Crystal & System & Theory & Length of the shortest adsorbate-to-surface Cl-Hf bond [Å] & Length of the shortest adsorbate-to-surface Hf-O bond [Å] & Shortest H-bond distance r(H···Cl), surface O-H donor [Å] & Largest Hf-Cl bond length change upon adsorption [Å] & Largest Hf-C bond length change upon adsorption [Å] & Largest Δd(C-C) on adsorption [Å] \\
\hline
HfCp2Cl2 adsorbed on hydroxylated monoclinic HfO2(-111), with 2.3 terminal OH and 2.3 bridging OH per nm² & molecular adsorbate, areal density 0.76 nm⁻² & r2SCAN+rVV10 & 2.62 & 2.10 & 2.24 & 0.361 & 0.060 & -0.014 \\